DFT results

Calculations on a 2D form of GeBiSbTe4 [P21/m] (1-layer slab) with DFT (LDA) yield an electron affinity of 4.41 eV. With DFT-PBEsol, we obtain for the (001) surface of α-cristobalite GeO2 [P41212] (7.2 Å film) a mean nearest-neighbour distance of 1.733 Å, a slab thickness between the outermost nuclei of 6.540 Å and a smallest interatomic separation of 1.654 Å.